DFT results

Task: estimate the DFT-PBEsol result for CdSiPAs in Cc (remark: without LO-TO splitting).
Answer: top optical phonon 468 cm-1

Task: estimate the DFT (LDA) result for tin on the silicon site (Sn$_\text{Si}$) (12-fold site) in Cr$_2$Nb$_2$C$_3$Si in P3m1 (x_Sn = 25%) (remark: doubtful).
Answer: density of states within about 0.4 eV of the Fermi level 0.771 states/eV per atom, spin polarisation near the Fermi level 19.03 %, net spin moment of the cell 6.884 μB and largest spin moment on one atom 1.504 μB

Task: estimate the r²SCAN+D3(BJ)-ATM result for Ti$_5$GeSb$_2$ in I4/mcm (remark: doubtful: it includes the strain energy of another functional's geometry).
Answer: energy of formation -0.69 eV/atom

Task: estimate the DFT-PBEsol result for the (101) surface of Cr$_5$Rh in P4/mmm (slab thickness = 10.8 Å) (remark: doubtful).
Answer: work function 4.06 eV